Computed values

PBE0 gives Ga4N2PAs (I-4, #82) a calculated minimum direct band gap of 2.556 eV.
DFT (LDA) predicts that BiSbS2O6F2 (Pm, #6) (remark: doubtful) has a harmonic mean of the directional hole effective masses of 2.787 mₑ.
DFT-r2SCAN predicts that Li3Lu2ScTe6 (P-31m) has a lattice parameter along the a axis of 7.300 angstrom, a lattice parameter c of 7.069 angstrom, a D_calc of 6.013 g/cm3 and a nearest-neighbor distance averaged over all atoms of 2.985 angstrom.
DFT (LDA) gives La2CoSn (R3m, #160) an E_f of -0.36 eV atom⁻¹.